Simulation summary

gaseous Ge(SH)⁺, singlet, cation of: (sulfanyl)germanium; ωB97X-D3(BJ); Ge–S separation 2.132 Å
gaseous Ge(SH)4, name: tetrakis(sulfanyl)germane; ωB97X-D3(BJ); Ge–S distance (center to ligand) 2.200 Å; minimum bond angle θ(S–Ge–S) 102 °; maximum S–Ge–S valence angle 113 °
first transition state in the aqueous cleavage of the Ge-S bond of Ge(OH)3-SGeH3 (a cluster model of sulfur-passivated germanium) by HCl, 3 further explicit waters, etchant at 1 mol/L, its parts already together, associative path; at this point: Ge-Cl forms and H transfer; B3LYP-D4/C-PCM; Ge–S distance to the leaving group 2.434 Å; magnitude of the imaginary vibrational frequency 174 cm⁻¹; forming Ge–Cl bond distance 2.358 Å; attack angle relative to the bond to the leaving group 177 °
gaseous Ge(SH)3⁺, singlet, cation of: tris(sulfanyl)germanium; ωB97X-D3(BJ); Ge–S distance (center to ligand) 2.124 Å; ∠S–Ge–S 120 °
intermediate of the aqueous GeH2(OH)-SGeH3 + OH⁻ reaction (Ge–S cleavage, GeS2 cluster model), 3 further explicit waters, etchant at 1 mol/L, associative path; at this point: adduct; B3LYP-D4/C-PCM; Ge–S distance to the leaving group 2.616 Å
Ge(OH)3-SGeH3 (solvent: water), pre-attack state, target bond denoted by the dash; B3LYP-D4/C-PCM; Ge–S distance to the leaving group 2.200 Å